Computed values

SOGGA run on rhombohedral Ba4SSe3 [R-3m], (11-20) slab, 6.9 Å film (remark: doubtful: it includes the strain energy of another functional's geometry) finished: surface energy = 0.73 J/m2
PBEsol run on hexagonal Co3Al [P-6m2], (11-20) slab, 6.4 Å film finished: surface energy = 2.33 J/m2
r2SCAN run on NbMo6 [R-3], (10-10) surface, 6.8 Å film finished: surface energy = 3.20 J/m2
PBEsol run on rhombohedral Au2AgZn [R-3m], (10-10) slab, 8.4 Å film (remark: doubtful: the cells may differ in a second way, such as a distortion that only some of them made, so their differences needn't come from the stated change) finished: surface energy = 1.04 J/m2
r²SCAN+SOC run on hexagonal YNb2B6 [P6/mmm], (10-10) slab, 18.8 Å film (remark: doubtful: it includes the strain energy of another functional's geometry) finished: surface energy = 3.68 J/m2
PBEsol run on tetragonal La2Zr2O5Te2 [I4/mmm], (1 0 1) slab, 8.1 Å film finished: surface energy = 0.74 J/m2
SevenNet-l3i5 (machine-learned potential) run on Ti3Nb [Amm2], (010) surface, 4.7 Å film (remark: doubtful) finished: surface energy = 1.53 J/m2
HISS run on tetragonal Ca4Mg [I4/m], (1 1 0) slab, 20.3 Å film (remark: doubtful: it includes the strain energy of another functional's geometry) finished: surface energy = 0.49 J/m2
N12 run on orthorhombic RuWO5 [Pmma], (1 1 0) slab, 4.0 Å film (remark: doubtful: it includes the strain energy of another functional's geometry) finished: surface energy = 1.30 J/m2
MACE-MPA-0 (machine-learned potential) run on tetragonal Ta2Mn [I4/mmm], (0 0 1) slab, 19.3 Å film finished: surface energy = 2.54 J/m2
r²SCAN+SOC run on rhombohedral Zr2ZnN [R-3m], (11-20) slab, 4.9 Å film (remark: doubtful: it includes the strain energy of another functional's geometry) finished: surface energy = 1.87 J/m2
PET-MAD-S 1.6 (machine-learned potential) run on Li2RaGeSe4 [I-42m], (100) surface, 3.5 Å film finished: surface energy = 0.42 J/m2
SevenNet-l3i5 (machine-learned potential) run on tetragonal Ni2AgSi [P4/mmm], (1 1 0) slab, 5.8 Å film finished: surface energy = 1.11 J/m2
r2SCAN run on inverse perovskite Ba3GeO [Pnma], (0 0 1) slab, 3.7 Å film finished: surface energy = 0.54 J/m2
PET-OMat-S (machine-learned potential) run on Ga4NPAs2 [I-42m], (100) surface, 5.3 Å film finished: surface energy = 0.82 J/m2
HSE06 run on tetragonal Sc4RhGa3 [P4/mmm], (1 1 0) slab, 11.6 Å film (remark: doubtful: it includes the strain energy of another functional's geometry) finished: surface energy = 1.34 J/m2